DFT results

tetragonal ScZrTiIn (No. 129)
functional: r2SCAN
mean Bader basin volume (Sc): 14.8 Å³
mean Bader basin volume (Zr): 24.4 Å³
mean Bader basin volume (Ti): 15.7 Å³
mean Bader basin volume (In): 30.1 Å³

tetragonal Pd5Au2Al (No. 139)
functional: r2SCAN
electrons per atom (filled shells, Pd 4d): 9.4
band centre from the Fermi level (filled shells, Pd 4d): -2.53 eV
electrons per atom (filled shells, Au 5d): 9.7
band centre from the Fermi level (filled shells, Au 5d): -4.08 eV
electrons per atom (filled shells, Al 3p): 1.9
band centre from the Fermi level (filled shells, Al 3p): -3.85 eV

hexagonal Hf4GaSiC2 (No. 187)
functional: r2SCAN
plasma frequency: 4.18 eV
rms Fermi velocity: 5.82 ×10⁵ m/s
resistivity times mean free path: 16.8 ×10⁻¹⁶ Ω m²
lowest plasma frequency: 3.61 eV
highest plasma frequency: 4.43 eV
resistivity times mean free path along best axis: 15.4 ×10⁻¹⁶ Ω m²

tetragonal Mg2Ni5GeB2 (No. 127)
functional: r2SCAN
resistivity times mean free path along worst axis: 16.7 ×10⁻¹⁶ Ω m²